La3Ni2N3P2 (I4/mmm); HSE06 hybrid DFT; average volume per atom 15.3 Å³ per atom